We ran PET-MAD-S 1.6+D3(BJ) (machine-learned potential) on tetragonal MgZnO2 (#123) and found that its ΔE_mix vs. Fm-3m MgO and Fm-3m ZnO is -4.372 meV per atom.

Experiment gives unstrained PbSe (halite, Fm-3m) a hole mass of 0.34 m_e. When clausthalite (PbSe) (+1.5% uniaxial strain along [001]) is calculated with DFT-PBEsol (remark: doubtful: the gap is so narrow that the bands may be inverted), the harmonic mean of the directional hole effective masses is 0.092 mₑ.

When trigonal Ni2Ga3 (#164) is calculated with DFT-r2SCAN, the electronic DOS in a window of about ±0.2 eV centered on the Fermi energy is 0.258 states/eV per atom, the ħω_p (directional average) is 5.539 eV, the ab-plane unscreened plasma frequency is 5.949 eV, the bare c-axis plasma frequency ωp,c is 4.612 eV, the product of resistivity and electron mean free path, averaged over directions is 13.28 10⁻¹⁶ Ω m² and the (ρλ)_ab is 11.65 10⁻¹⁶ Ω m².

We ran DFT-PBE on antifluorite Na2Se (#225) and found that its calculated minimum direct band gap is 2.028 eV.